Ru–Pd pair (neutral atoms, isolated), minimum-energy electronic state among those found by scalar-relativistic r²SCAN => E_HOMO at R = 0.8 Å -4.08 eV, E_HOMO at R = 0.9 Å -4.33 eV, E_HOMO at R = 1 Å -4.28 eV, E_HOMO at R = 1.1 Å -4.41 eV, E_HOMO at R = 1.2 Å -4.19 eV, E_HOMO at R = 1.3 Å -3.88 eV
Sr–Cd pair (neutral atoms, isolated), minimum-energy electronic state among those found by scalar-relativistic r²SCAN => E_HOMO at R = 1.3 Å -3.36 eV, E_HOMO at R = 1.4 Å -3.26 eV, E_HOMO at R = 1.5 Å -3.14 eV, E_HOMO at R = 1.6 Å -3.02 eV, E_HOMO at R = 1.8 Å -2.77 eV, E_HOMO at R = 2 Å -3.29 eV
an isolated pair of neutral P and Xe atoms, lowest electronic state found by scalar-relativistic r²SCAN => E_HOMO at R = 3.25 Å -6.00 eV, E_HOMO at R = 3.5 Å -6.29 eV, E_HOMO at R = 3.75 Å -6.48 eV
an isolated pair of neutral Co and I atoms, lowest electronic state found by scalar-relativistic r²SCAN => E_HOMO at R = 2.2 Å -4.71 eV